Calculations on the Ta_Sn defect in 1T-tin(IV) sulfide (1 out of 9) with rev-vdW-DF2 yield a calculated energy of the lowest unoccupied state relative to the highest occupied state of 0.000 eV.

Calculations on the Re_In defect in InN (indium(III) nitride) (1 out of 24) with DFT (PBEsol) (remark: doubtful: the moment doesn't fit the electron count, so bands are partly filled on this k-mesh) yield a calculated energy of the lowest unoccupied state relative to the highest occupied state of 0.000 eV.

Calculations on the Sn_Sb defect (next to 2 Se and 4 Te) in Ge2Sb2SeTe4 (Cm, no. 8) (1 out of 8) with r²SCAN+rVV10 yield a calculated energy of the lowest unoccupied state relative to the highest occupied state of 0.000 eV.

Calculations on Al2O7V2 (C2/c, no. 15) with HSE06 hybrid DFT yield a calculated energy of the lowest unoccupied state relative to the highest occupied state of 2.377 eV and a maximum site-projected spin moment of 0.819 μ_B.

Calculations on rhombohedral graphite (carbon) with HSE06 hybrid DFT yield a calculated energy of the lowest unoccupied state relative to the highest occupied state of 0.071 eV.

Calculations on the As_Se defect in Ge4SeSn3Te6 (R3m, no. 160) (1 out of 4) with SG4 yield a calculated energy of the lowest unoccupied state relative to the highest occupied state of 0.000 eV.

With HSE06 hybrid DFT, we obtain for the Al_Zn defect (site 3 of 4) in Mg3Se7Zn4 (R3m, no. 160) (8.33% Al substitution) a calculated energy of the lowest unoccupied state relative to the highest occupied state of 0.000 eV.

With DFT (PBEsol), we obtain for the Sb_Se defect (site 3 of 3) in Pb8S5Se3 (Cm, no. 8) (16.7% Sb substitution) a calculated energy of the lowest unoccupied state relative to the highest occupied state of 0.000 eV.